We ran HISS+SOC on HfZrRuRh(110) (F-43m, No. 216) (d_slab = 6.9 Å) and found that its computed band-gap energy is 0.00 eV.